YGaAl3N5 (Imm2), +0.5% biaxial strain in the (100) plane / r2SCAN / volume per atom 12.0 Å3/atom